Task: estimate the DD-PBE0 on HSE06 geometries result for a Co atom occupying a Hf lattice site in hafnon (hafnium orthosilicate) (charge 0, spin 5/2, about Cs symmetry, nucleus: Co with 6 O at 1.98 to 2.12 Å, part of the defect and with the most spin) (remark: transition-metal guests' couplings missed their lab check; the orbital term is left out, and may be large).
Answer: ⁵⁹Co Fermi contact coupling constant -145 MHz and ⁵⁹Co anisotropic HFCC T (A_∥ = a_iso + 2T) 35.0 MHz

Task: estimate the PBEsol on HSE06 geometries result for Ir on Zr's site in monoclinic ZrO2 in P21/c (charge -2, spin 1/2, about C1 symmetry, nucleus: Zr with 7 O at 2.06 to 2.29 Å and 1 Ir at 2.83 Å, 2.83 Å from the atom with the most spin) (remark: this charge is never the stable one).
Answer: atomic spin population (Voronoi partitioning) -0.005 electrons

Task: estimate the DD-RSH-CAM result for a Nb atom occupying a B lattice site in Al7BN8 in #8 (ordered phase of the alloy).
Answer: minimum Nb–N interatomic distance in charge state -1 2.16 Å, Nb displacement from the ideal lattice site, charge state -1 0.31 Å, minimum Nb–N interatomic distance in charge state -2 2.07 Å, Nb displacement from the ideal lattice site, charge state -2 0.35 Å, minimum Nb–N interatomic distance in charge state -3 2.15 Å and Nb displacement from the ideal lattice site, charge state -3 0.29 Å

Q: What does HSE06 on r²SCAN geometries give for interstitial helium atom at a pure-edge Lomer dislocation in Ge (germanium) in #227 (Burgers vector 1/2⟨110⟩, line along ⟨110⟩, glide plane (001), core structure: 5/7 ring, one defect per 16.1 Å of line) (remark: the same calculation in r2SCAN missed its lab check in Si; an electronic state is unsure; the crystal between the cell's cores is strongly sheared)?
A: The binding energy to the dislocation (positive = attractive) at a Fermi level 0.05 eV above the VBM is 0.54 eV and the binding energy to the dislocation (positive = attractive) at a Fermi level 0.14 eV above the VBM is 0.54 eV.

Task: estimate the PBEsol on HSE06 geometries result for the complex formed by an In atom occupying a Hf lattice site and Li at an interstitial site in monoclinic hafnia (charge -1, spin 1/2, about C1 symmetry, nucleus: O with 4 Hf at 2.14 to 2.24 Å, 3.84 Å from the atom with the most spin) (remark: this charge is never the stable one).
Answer: ¹⁷O isotropic hyperfine coupling constant -0.72 MHz, ¹⁷O anisotropic hfi parameter (A∥ − a)/2 -3.18 MHz, eQV_zz/h at the ¹⁷O nucleus -0.66 MHz and atomic spin population (Voronoi partitioning) 0.039 electrons

Task: estimate the r²SCAN result for Ni (nickel) in #225 (stretched along [211], otherwise unconstrained) (remark: not checked against measurements; in PBEsol an instability sets in before the peak).
Answer: engineering tensile strain at peak stress 22.5 %

Task: estimate the harmonic transition-state theory on r²SCAN+rVV10//rev-vdW-DF2 result for dissociation of adsorbed Si2H6 into 2 SiH3* on Co/Si-terminated CoSi(100) precovered with 4.3 PF3 nm⁻² (supercell area of 1.17 nm²) (remark: the same calculation in rev-vdW-DF2 missed its lab check on clean surfaces' barriers; the barrier may be too high, as the path starts above the reactants' lowest state; a lower path, on which other bonds change too, may exist; the slab's lower magnetic state isn't used).
Answer: log10(k_f/s⁻¹) at 200 °C -6.2, log10(k_f/s⁻¹) at 300 °C -3.2, log10(k_f/s⁻¹) at 400 °C -1.1, log₁₀(k_−1/s⁻¹), reverse step, per site with θ = 1 for each reacting adsorbate, T = 300 °C -11.8 and log₁₀ of the reaction probability per gas-surface collision at 300 °C, without blocking by the layer -8.9

Q: What does LAK on r²SCAN geometries give for a Ga atom (bonded to 4 O; 3.90 Å from the defect) at an O vacancy holding one H (charge +1; as H on metal; the missing O was bonded to 1 In and 2 Ga; nearest metals Ga at 1.6 Å, In at 2.1 Å, Ga at 2.1 Å, In at 3.5 Å and Ga at 3.7 Å) in amorphous In-Ga oxide (In:Ga = 1:1) (remark: such values missed their lab check; a learned potential made the glass)?
A: The ⁷¹Ga quadrupolar coupling constant C_Q is -12.4 MHz.

Task: estimate the r²SCAN result for a free-standing (01-12) nanofilm (thickness 1.06 nm) of Pt2Al3 in #164 (at 300 K, for charge transport in the [2-1-10] direction in a slab of 15 atomic planes) (remark: not checked against measurements).
Answer: ballistic conductance per unit width 6.52 G₀/nm, area-specific ballistic conductance G_bal/A 0.478 ×10¹⁵ S/m², conductance per unit cross section relative to bulk in the ballistic limit 0.988 and CRTA conductivity divided by the bulk value at identical τ 0.766

Q: What does optB88-vdW//rev-vdW-DF2 give for the reaction Ti(CH3)2Cp2(g) + 1/2 Si2Cl6(g) + 11/2 H2(g) → TiSi(s) + 6 C2H4(g) + 3 HCl(g) (remark: this method missed its lab check, putting depositions too far uphill)?
A: The ΔE_elec of reaction is 3.48 eV, the reaction free energy at 200 °C with each gas at 1 bar is 1.75 eV, the reaction free energy at 300 °C with each gas at 1 bar is 1.30 eV and the reaction free energy at 400 °C with each gas at 1 bar is 0.87 eV.

Task: estimate the HSE result for C on B's site next to S on N's site in BN in F-43m (in its lowest form at each charge) (remark: the pair may not be bound; not checked against measurements).
Answer: charge-state transition level (+/2+) referenced to the VBM 4.05 eV, dε(+2/+1)/dP, referenced to the VBM 6 meV/GPa and pressure coefficient of E_C − ε(+2/+1) -3 meV/GPa

Q: What does r²SCAN+rVV10 with HSE06 band edges + a polaron self-interaction correction give for a B atom occupying an As lattice site in Al2SbAs in #115 (ordered phase of the alloy) (remark: spin-orbit coupling matters here, and is left out; may be too deep; a charge may not be stable)?
A: The charge-state transition level (2−/−) referenced to the VBM is 0.53 eV and the charge-state transition level (2−/−) under the CBM is 0.80 eV.

Task: estimate the transition-state theory on rev-vdW-DF2//r²SCAN+rVV10 result for the etch step (*O)2SiF2 + HF(g) → (*O)SiF3 + *OH (HF breaking the Si-O back bond, with a neighbouring group of the surface as the proton's relay; once the site has reacted with 1 HF) on a-SiO2 with a free-OH surface coverage of 1.4 groups/nm² (attack on the 1.60 Å bond of the Si with pre-reaction bonds to F (1.58, 1.58 Å) and O (1.59, 1.60 Å), in a cell of 1.45 nm²) (remark: r2SCAN+rVV10 missed its lab check on barriers; in some methods the barrier is that of a needless saddle; one patch of a glass that a learned potential made; one site of one small amorphous model; other bonds change too; the surface is metastable, as it has a lower form).
Answer: log10 of the rate constant in s⁻¹ for passage from the adsorbed state through the TS at 25 °C -7.9 and log10 of the rate constant in s⁻¹ for passage from the adsorbed state through the TS at 250 °C 1.0

Task: estimate the harmonic transition-state theory on rev-vdW-DF2 result for the Langmuir–Hinshelwood step SiH4* + F* → SiH3* + HF* on F-precovered (15.7 F per nm²), Si-terminated TaSi2(10-12) (supercell area of 1.53 nm²) (remark: this method missed its lab check on clean surfaces' barriers; the surface itself rearranges; the layer rearranges into a lower form than its reference; an adsorbed state may be short-lived; it may split as it lands; the layer rearranges into a higher form than its reference, and a lower one may exist; the layer has a lower arrangement that the search missed; the search may have missed a lower arrangement of the layer; may include a further rebuilding of the surface; a lower path, on which other bonds change too, may exist).
Answer: log10 of the forward rate coefficient in s⁻¹ per surface site at 200 °C, for unit coverages of the reactants -20.3, log10 of the forward rate coefficient in s⁻¹ per surface site at 300 °C, for unit coverages of the reactants -14.8 and log10 of the forward rate coefficient in s⁻¹ per surface site at 400 °C, for unit coverages of the reactants -10.9

Task: estimate the DD-PBE0 result for interstitial O in amorphous InGaZnO4 (cooling rate of 3 × 10¹² K/s) (at a site where it rests at charge 0 as a peroxide ion, with O bonded to Ga at 2.01 Å, In at 2.19 Å, In at 2.30 Å, and O bonded to Zn at 1.96 Å, In at 2.42 Å) (remark: a learned potential made the glass; not checked against measurements, and a related check on crystals missed; one site in one model).
Answer: charge-state transition level (2−/0) under the CBM 1.28 eV and charge-state transition level (2−/0) referenced to the VBM 2.30 eV

Q: What does r²SCAN+rVV10//rev-vdW-DF2 give for Ti(CH3)2Cp2 adsorbed on Si-terminated C54-TiSi2(111) precovered with 5.5 I per nm² (supercell area of 1.82 nm²) (remark: the same calculation in rev-vdW-DF2 missed its lab check on clean surfaces; the surface itself rearranges)?
A: The E_ads (negative if bound) is -0.63 eV and the ΔΔE_ads vs. clean surface (positive = weaker binding) is 0.07 eV.

Q: What does r²SCAN give for an O atom (bonded to 3 Ga; 2.64 Å from the defect) at an O vacancy holding one H (charge +1; as H on metal; the missing O was bonded to 2 Ga and 1 Zn; nearest metals Ga at 1.8 Å, Zn at 2.0 Å, Ga at 2.8 Å, Ga at 3.5 Å and Ga at 3.6 Å) in amorphous gallium-zinc oxide (1:1 Ga:Zn) (remark: not checked against measurements; a learned potential made the glass; without the cell's charged background, about 0.2 eV higher per unit of positive charge; with the core hole its sign may differ)?
A: The initial-state contribution to the O 1s binding energy shift from the average over O atoms in the defect-free film is 0.86 eV and the defect-induced initial-state shift in the O 1s binding energy of the same atom is 0.12 eV.

Q: What does optB88-vdW on rev-vdW-DF2 geometries give for an ordered monolayer of the alkyne C12H5F17 (R-C≡CH → RCC* + ½ H2, R = 1H,1H,2H,2H-perfluorodecyl) on clean TiN(100) surface (areal density 3.74 nm⁻², 2-molecule supercell) (remark: not checked against measurements; noisy by about 0.05 eV)?
A: The Φ_bare is 3.19 eV.

Q: What does r²SCAN give for the complex formed by substitutional As and interstitial C in C (carbon) in #227 (charge +2, C1 but nearly Cs symmetry, further mode above the host's phonon bands: the highest of 2, largest on a C with 4 C as neighbours)?
A: The harmonic vibrational frequency is 1405 cm-1.

Task: estimate the rev-vdW-DF2//r²SCAN+rVV10 result for the reaction O-SnI3* + H2O → O-SnI2(OH)* + HI (co-reactant's ligand exchange; following O-H* + SnI4 → O-SnI3* + HI; the grafted Sn is bonded to one O and one OH of the surface) on hydroxylated bixbyite In2O3(111) with 3.4 bridging OH/nm² (1.78 nm² supercell) (remark: r2SCAN+rVV10 missed its lab check on barriers; a higher saddle may lie on the way; a lower path may exist; the barrier may be largely the molecule's release from another site).
Answer: activation energy with respect to the adsorbed reactant 1.49 eV, saddle-point energy relative to the separated reactants 0.56 eV, reverse activation barrier measured from the adsorbed final state 0.21 eV and overall barrier height, largest energy difference between any state and a later, higher one, counting desorption 1.68 eV

Task: estimate the rev-vdW-DF2 result for solid Mo(C9H14N2)(CO)5 (C9H14N2 has SMILES C=CCN1[C-]=[N+](CC=C)CC1) (molecular crystal, space group P21/c, 4 formula units per primitive cell, hypothetical packing copied from the W analogue) (remark: this method missed its lab check on differences between like compounds; this functional's sublimation energies depend on the pseudopotentials).
Answer: static sublimation energy without vibrational contributions 128.6 kJ/mol, molar sublimation enthalpy Δ_subH_m(298 K) 123.3 kJ/mol, negative of the intermolecular contribution to the lattice energy (−U_inter) 132.8 kJ/mol and molecular relaxation energy (gas-phase minimum minus isolated molecule at its crystal geometry) -4.2 kJ/mol

Task: estimate the PBEsol at r²SCAN's lattice result for Si on In's site in zinc-blende InP in F-43m (charge +1, Td symmetry, local vibrational mode: the highest of 2 found about its light atoms, 3-fold degenerate) (remark: further local modes may be missing).
Answer: harmonic vibrational frequency (64-site supercell, single k-point) 404 cm-1

Task: estimate the r²SCAN+rVV10 on rev-vdW-DF2 geometries result for an ordered monolayer of the phosphonic acid C11H23O3P (R-PO(OH)2 → RPO3H* + ½ H2, R = undec-10-enyl) on (110) face of bare tungsten (remark: not checked against measurements; a small difference, which magnifies errors).
Answer: reaction energy per additional molecule as coverage goes from 3.54 to 4.04 nm⁻² (negative if favourable) -4.1 eV and reaction energy per additional molecule as coverage goes from 4.04 to 4.72 nm⁻² (negative if favourable) -5.1 eV

Task: estimate the RPBE on r²SCAN geometries result for Pt impurity in TaN (tantalum mononitride) in #187 (chemical potentials bounded by the elemental phases or spontaneous vacancy formation, competing compounds not considered) (remark: not checked against measurements; this route is in doubt).
Answer: Ta-rich equilibrium activation enthalpy of interstitial diffusion, with its most stable site as the zero of energy 9.54 eV and N-rich equilibrium activation enthalpy of interstitial diffusion, with its most stable site as the zero of energy 11.43 eV

Q: What does HSE06 on r²SCAN geometries give for a Zn atom (bonded to 4 O; 3.08 Å from the defect) at interstitial H (charge +1; as a hydroxyl; nearest metals Ga at 2.2 Å, Ga at 2.4 Å, Zn at 2.5 Å, Zn at 2.7 Å and Zn at 2.9 Å) in amorphous gallium-zinc oxide (1:2 Ga:Zn) (remark: such values missed their lab check; a learned potential made the glass)?
A: The ⁶⁷Zn quadrupole coupling constant (C_Q) is 21.9 MHz.

Q: What does r²SCAN give for near-interface In_Al in an a-Al2O3/a-InGa3Zn2O8 stack (distance to interface 2 = 2.3 Å, in a-Al2O3, O coordination number 4) (remark: one site in one model; the glass itself may hold the carrier; involves a charge at which the stack's own anions bond to each other; the same calculation in HSE06 missed its lab check)?
A: The (+2/0) charge transition level above the VBM of amorphous InGa3Zn2O8 is 0.33 eV.

Task: estimate the r²SCAN+rVV10 result for the reaction Si-H + H2 → Si-H + H2 of one molecule with one Si-H bond in hydrogenated amorphous silicon carbon nitride (SiCN:H) with 21 at.% H (model composition Si46N32C26H28) (one typical 1.46 Å Si–H bond, bonded neighbours: 1 H and 3 N for the target Si, 1 Si for the outgoing H) (remark: the glass is a bond-switching model; this glass's gap and easiest reactions may be those of defects).
Answer: computed E_g (Γ point, unreacted cell without the molecule) 3.15 eV, computed cell bandgap at the Γ point with the molecule adjacent, prior to reaction 3.14 eV, computed zone-center band gap of the transition-state supercell 3.14 eV and computed supercell band gap at Γ in the product state 3.15 eV

Q: What does PBE0-D3(BJ)//ωB97X-D3(BJ) give for the gas-phase dissociative ionization e⁻ + Nb(NMe2) → Nb + NMe2⁺ (rearranged) + 2 e⁻ (remark: not checked against measurements)?
A: The E_th (thermochemical, 0 K) is 9.26 eV.

Q: What does HSE06 ΔSCF on r²SCAN geometries give for a Ga atom (neighbours O at 1.86, 1.88, 1.89 and 2.05 Å; H at 1.70 Å; nearest metal Ga at 2.78 Å; 1.7 Å from the defect) at an O vacancy holding one H (charge +1; as H on metal; the missing O was bonded to 1 In and 3 Ga; nearest metals Ga at 1.9 Å, Ga at 1.9 Å, Ga at 2.2 Å, In at 2.3 Å and Ga at 3.4 Å) in amorphous In-Ga oxide (In:Ga = 1:2) (remark: not checked against measurements; a learned potential made the glass; without the cell's charged background, about 0.2 eV higher per unit of positive charge)?
A: The Ga 2p chemical shift in binding energy, referenced to the average of all Ga sites in the defect-free film is 0.00 eV.

Task: estimate the r²SCAN result for near-interface N_O in an a-HfO2/a-InGa3Zn2O8 stack (5.5 Å into the amorphous HfO2 from interface 1, at a site bonded to 4 Hf, Fermi level at the VBM of amorphous InGa3Zn2O8, against N2 molecules and O2 molecules) (remark: one site in one model; includes a wider rearrangement of the stack; not checked against measurements).
Answer: defect formation energy in charge state +3 0.33 eV, defect formation energy in charge state +2 1.59 eV and defect formation energy in charge state +1 3.67 eV

Task: estimate the r²SCAN ΔSCF result for an O atom (of a hydroxyl; neighbours Zn at 2.09 Å (which has 5 O), In at 2.20 Å (6 O), In at 2.29 Å (5 O); H at 0.969 Å; 0.97 Å from the defect) at interstitial H (charge -1; as a hydroxyl; nearest metals Zn at 2.5 Å, In at 2.6 Å, In at 2.8 Å, In at 2.9 Å and In at 3.3 Å) in amorphous In-Ga-Zn oxide (In:Ga:Zn = 10:1:1) (remark: a learned potential made the glass; it may ionize in a larger cell; metals trap two of the electrons, and in HSE06 such forms are almost never as stable as charge +1; without the cell's charged background, about 0.2 eV higher per unit of positive charge).
Answer: O 1s chemical shift in binding energy, referenced to the average of all O sites in the defect-free film 1.46 eV

Q: What does PBEsol ΔSCF on HSE06 geometries give for an N atom (bonded to 1 Al at 1.81 Å and 3 Ga at 1.92 to 2.02 Å; 2.0 Å from the defect's centre; 1.5 Å into the Al0.25Ga0.75N from the interface at the metal face (0001) of Al0.25Ga0.75N) at a Ga dangling bond (backed by three N) (charge 0; spin moment 1 μB; 0.5 Å into the Al0.25Ga0.75N from the interface at the metal face (0001) of Al0.25Ga0.75N) in a stack of SiO2 on the polar faces of Al0.25Ga0.75N (remark: atoms' shifts narrowly missed their lab check; one small model of the interface; the mean of any spin-split line)?
A: The N 1s XPS peak shift towards higher binding energy from the mean peak position inside defect-free Al0.25Ga0.75N is -0.31 eV.